Calculated properties

InGa4As3Sb2 (Imm2, No. 44) by PBE => K_0 51 GPa
TaReS4 (Pm, No. 6) by PBE+D3(BJ) => K_0 63 GPa
In2SbAs (P-4m2, No. 115) by PBE => K_0 42 GPa
NaI (F-43m, No. 216) by RPBE => K_0 11 GPa [lab value: NaI (Fm-3m): bulk modulus 15 GPa (isothermal, static compression)]